DFT results

a-SiO₂ (4.1 OH/nm²), band of the N-C stretch of CH3 bonded to N (mixed with the C-C stretch of CH3 bonded to C; the lower in wavenumber of 2 such; 2 modes per cell) at the reacting site before the step O-H* + O-Hf(NEtMe)3* → (O)2Hf(NEtMe)2* + HNEtMe (earlier: Hf(NEtMe)4 binds at O-H and loses NEtMe as HNEtMe), 1.5 nm² cell
functional: r2SCAN+rVV10
remark: one small patch, and a learned potential made the glass
relative contribution of the named vibration to the band: 36 %

Mo(110), with half a layer of O in threefold hollows (2×1), band of the in-plane vibration of H bonded to three Mo (mixed with the up-and-down vibration of H bonded to three Mo; the higher in wavenumber of 2 such; one mode per cell) at the reacting site after the step H2O → OH* + H* (H2O dissociates at a bond to H), 1.1 nm² cell
functional: r2SCAN+rVV10
remark: the product may have lower forms
relative contribution of the named vibration to the band: 67 %